crystal & theory & remark & log10 of the forward rate constant in site⁻¹ s⁻¹ at 200 °C and unit coverages & log10 of the forward rate constant in site⁻¹ s⁻¹ at 300 °C and unit coverages & log10 of the forward rate constant in site⁻¹ s⁻¹ at 400 °C and unit coverages & base-10 logarithm of the per-site reverse rate constant in s⁻¹ at 300 °C and unit coverages \\
\hline
Ru(CH$_{2}$CHCH$_{2}$)$_{2}$ + O → Ru(CH$_{2}$CHCH$_{2}$)(CH$_{2}$CCH$_{2}$) + OH reaction with all species adsorbed on Ru(0001) & harmonic transition-state theory on r2SCAN+rVV10//rev-vdW-DF2 & the same calculation in rev-vdW-DF2 missed its lab check on barriers; the barrier may be far too high, as the path may not begin at the reactant's lowest pose & -8.0 & -4.2 & -1.5 & -1.6 \\